Calculated properties

bcc W(110) / D022 Al3Nb(112) junction, stacking listed from the bottom, 12:3 coincidence supercell, up to 1% strain, close-packed rows aligned; PBEsol + Landauer transport (remark: the same calculation in r2SCAN missed its lab check on sharp joins of pure metals; an idealized interface; sensitive to the cell, as the crystal has few channels); specific resistance: 9.92 fΩ m²; mean electron reflection probability (incident from the lower W): 92.7 %; mean electron reflection probability (incident from the upper Al3Nb): 38.5 %; Landauer conductance per area: 0.06609 ×10¹⁵ S/m²
gas-phase dissociative ionization e⁻ + ZnEt(nPr) → ZnEt⁺ + nPr + 2 e⁻; CCSD(T)//ωB97X-D3(BJ) (remark: not checked against measurements); thermochemical threshold energy at 0 K: 9.95 eV
amorphous gallium-zinc oxide (5:1 Ga:Zn), O atom (bonded to 2 Ga and 1 Zn at 1.84 to 1.93 Å), non-defective cell, melt-quench realization 1; HSE06 on r2SCAN geometries (remark: such values missed their lab check; a learned potential made the glass); quadrupole coupling C_Q of ¹⁷O: 5.43 MHz
2,2,6,6-tetramethyl-3,5-heptanedione (enol) adsorbed on TiN(111), with a full layer of O in the places of the next N, coverage 0.68 per nm², intact; r2SCAN+rVV10 (remark: an idealized termination; a bond of the surface opens); shortest bond from adsorbate O to surface Ti: 1.95 Å; largest change in C-O bond length on adsorption: 0.053 Å; largest change in O-H bond length on adsorption: -0.048 Å; largest change in C-C bond length on adsorption: -0.042 Å